Simulation summary

- Zr3NO(0001) [R-3], film thickness 10.4 Å: HISS calculated band gap 0.00 eV
- UNI [P4/nmm], sheet, 1-layer-thick film: LDA+U calculated band gap 0.91 eV
- VMo3N4 [P-6m2]: PBEsol+DMFT calculated band gap 0.00 eV
- Ti6CoSe2(10-10) [P-62m], film thickness 17.8 Å: r²SCAN calculated band gap 0.00 eV